C14H6AgN7O3 (Cm); r2SCAN+rVV10; bulk over shear modulus: 4.90; longitudinal sound speed: 3.15 km/s; transverse sound speed: 1.26 km/s; mean sound speed: 1.43 km/s; Debye temperature: 188 K; minimum lattice thermal conductivity: 0.61 W/(m K)
Na2CuCrF7 (Pnma); r2SCAN+U; bulk over shear modulus: 1.72; longitudinal sound speed: 5.06 km/s; transverse sound speed: 2.89 km/s; mean sound speed: 3.21 km/s; Debye temperature: 413 K; minimum lattice thermal conductivity: 1.1 W/(m K)
Sc₃HfAl₈ (R3m, No. 160); r2SCAN meta-GGA (remark: metallic, and in good metals electrons carry most of the heat); bulk over shear modulus: 1.17; longitudinal sound speed: 7.30 km/s; transverse sound speed: 4.61 km/s; mean sound speed: 5.07 km/s; Debye temperature: 579 K; minimum lattice thermal conductivity: 1.4 W/(m K)
La₂Cu₄Ga₃Si (P-4m2, No. 115); r2SCAN meta-GGA (remark: metallic, and in good metals electrons carry most of the heat); bulk over shear modulus: 2.21; longitudinal sound speed: 4.67 km/s; transverse sound speed: 2.48 km/s; mean sound speed: 2.77 km/s; Debye temperature: 315 K; minimum lattice thermal conductivity: 0.78 W/(m K)
K3VO4 (I-42m); r2SCAN meta-GGA; bulk over shear modulus: 4.01; longitudinal sound speed: 4.58 km/s; transverse sound speed: 1.98 km/s; mean sound speed: 2.24 km/s; Debye temperature: 245 K; minimum lattice thermal conductivity: 0.64 W/(m K)
Sc₂Pt₃Zn₂ (C2/m, No. 12); r2SCAN meta-GGA (remark: metallic, and in good metals electrons carry most of the heat); bulk over shear modulus: 3.07; longitudinal sound speed: 3.89 km/s; transverse sound speed: 1.86 km/s; mean sound speed: 2.09 km/s; Debye temperature: 243 K; minimum lattice thermal conductivity: 0.64 W/(m K)
SrSnWO₆ (P-31c, No. 163); r2SCAN meta-GGA; bulk over shear modulus: 2.27; longitudinal sound speed: 4.99 km/s; transverse sound speed: 2.63 km/s; mean sound speed: 2.94 km/s; Debye temperature: 359 K; minimum lattice thermal conductivity: 0.96 W/(m K)
Ni₄Pd₃Pt₂ (C2/m, No. 12); r2SCAN meta-GGA (remark: metallic, and in good metals electrons carry most of the heat); bulk over shear modulus: 2.52; longitudinal sound speed: 4.77 km/s; transverse sound speed: 2.43 km/s; mean sound speed: 2.72 km/s; Debye temperature: 342 K; minimum lattice thermal conductivity: 0.95 W/(m K)
LaRuPF (P4/nmm); r2SCAN meta-GGA (remark: metallic, and in good metals electrons carry most of the heat); bulk over shear modulus: 1.90; longitudinal sound speed: 5.62 km/s; transverse sound speed: 3.12 km/s; mean sound speed: 3.48 km/s; Debye temperature: 402 K; minimum lattice thermal conductivity: 0.99 W/(m K)
TaNbSi₂Sb₂ (P4mm, No. 99); r2SCAN meta-GGA (remark: metallic, and in good metals electrons carry most of the heat); bulk over shear modulus: 1.37; longitudinal sound speed: 5.73 km/s; transverse sound speed: 3.48 km/s; mean sound speed: 3.85 km/s; Debye temperature: 435 K; minimum lattice thermal conductivity: 1.0 W/(m K)
C8H12I2 (C2/c); r2SCAN+rVV10; bulk over shear modulus: 1.86; longitudinal sound speed: 2.53 km/s; transverse sound speed: 1.42 km/s; mean sound speed: 1.58 km/s; Debye temperature: 208 K; minimum lattice thermal conductivity: 0.58 W/(m K)
BiInS₃ (Pnma, No. 62); r2SCAN+rVV10; bulk over shear modulus: 2.15; longitudinal sound speed: 3.48 km/s; transverse sound speed: 1.86 km/s; mean sound speed: 2.08 km/s; Debye temperature: 215 K; minimum lattice thermal conductivity: 0.48 W/(m K)
La₂MgGa₄Al₃ (P-4m2, No. 115); r2SCAN meta-GGA (remark: metallic, and in good metals electrons carry most of the heat); bulk over shear modulus: 1.78; longitudinal sound speed: 4.86 km/s; transverse sound speed: 2.75 km/s; mean sound speed: 3.06 km/s; Debye temperature: 330 K; minimum lattice thermal conductivity: 0.76 W/(m K)
ScMn₆Sn₆ (P6/mmm, No. 191); r2SCAN meta-GGA (remark: metallic, and in good metals electrons carry most of the heat); bulk over shear modulus: 1.31; longitudinal sound speed: 4.21 km/s; transverse sound speed: 2.59 km/s; mean sound speed: 2.85 km/s; Debye temperature: 320 K; minimum lattice thermal conductivity: 0.74 W/(m K)
NdPtSb (P6₃mc, No. 186); r2SCAN meta-GGA (remark: metallic, and in good metals electrons carry most of the heat); bulk over shear modulus: 2.47; longitudinal sound speed: 3.76 km/s; transverse sound speed: 1.93 km/s; mean sound speed: 2.16 km/s; Debye temperature: 222 K; minimum lattice thermal conductivity: 0.50 W/(m K)
SrCaAgZn (Amm2, No. 38); r2SCAN meta-GGA (remark: metallic, and in good metals electrons carry most of the heat); bulk over shear modulus: 2.38; longitudinal sound speed: 3.36 km/s; transverse sound speed: 1.74 km/s; mean sound speed: 1.95 km/s; Debye temperature: 189 K; minimum lattice thermal conductivity: 0.40 W/(m K)